Compound  System  Theory  Remark  Result
F-covered monoclinic ZrO$_2$($\bar{1}$11), 18.0 F atoms/nm²  ligand transfer F* + SnCl4 → Cl* + SnFCl3, which hands Cl to a top Zr atom (originally bonded to 5 F and 3 O), surface unit cell of 1.33 nm²  ωB97M-V//r²SCAN+rVV10  r2SCAN+rVV10 missed its lab check on barriers; a higher saddle may lie on the way; a more strongly bound state lies off this path; the ligand ends on another atom; the saddle may be that of another motion; the starting site has a lower form; the surface is metastable, as it has a lower form  overall barrier including desorption (largest rise from any state to a later one) 1.27 eV
inward diffusion of H at the Al-terminated γ-TiAl(110) surface  indices of the four-atom cell, the most weakly bound atom of an adsorbed layer of 10.2 H atoms/nm² (7 per cell), with the others left on the surface, from its most stable site up to 2.15 Å deep to that 2.15 to 5 Å deep  BEEF-vdW on rescaled rev-vdW-DF2 geometries  not checked against measurements  overall electronic energy barrier (w/o ZPVE) 0.44 eV
monoclinic HfO$_2$($\bar{1}$11), hydroxylated with 2.3 nm⁻² terminal OH, 2.3 nm⁻² bridging OH and 2.3 nm⁻² H$_2$O  reaction O-H* + SiH3(NiPr2) → O-SiH3* + HNiPr2 (first ligand exchange), surface cell area 1.31 nm²  r²SCAN+rVV10  this method missed its lab check on barriers; a higher saddle may lie on the way; the by-product is still bonded; the path ends above the lowest product, and the step's own rise may be far lower  overall energy barrier including desorption (largest rise from any state to a later one) 0.94 eV
B out-diffusion at the Si/Ti-terminated (131) face of C54-type TiSi$_2$  axes a < b < c, 1.4 B atoms/nm², from its most stable site 2.15 to 4.3 Å deep to that up to 2.15 Å deep  r²SCAN+rVV10 on rescaled rev-vdW-DF2 geometries  not checked against measurements; the saddle leads to a state with a displaced host atom  overall electronic energy barrier (w/o ZPVE) 0.59 eV